First-principles data

TASK run on interstitial O near the interface of SiO2 on Si(001), 1.3 Å into the Si from interface 1, bonded to 2 Si at charge 0 (remark: one site in one model; shallow levels aren't counted; the defect moves or rebonds away from this site) finished: charge state stable for all Fermi levels in the Si band gap = 0.00 e
HISS run on near-interface O interstitial in Si2N2O/Si(001), 2.6 Å into the amorphous Si2N2O from interface 2, bonded to 3 Si at charge 0, bonded to 3 Si at charge -2 (remark: one site in one model; shallow levels aren't counted) finished: charge state stable for all Fermi levels in the Si band gap = 0.00 e